Computed values

Calculations on tricarbonyl(2,3-dimethylbutadiene)ruthenium adsorbed on Si0.5Ge0.5(100)-(2×1), with one H on each dimer atom (molecularly adsorbed at 0.82 per nm²) with r2SCAN+rVV10 (remark: one random arrangement of the alloy) yield a substrate deformation energy E_def,sub of 0.01 eV, an adsorbate strain energy (distortion/interaction analysis) of 0.01 eV, an interaction energy of adsorbate and substrate frozen in their adsorbed geometries of -0.58 eV and a nonlocal dispersion contribution to the adsorption energy of -0.46 eV.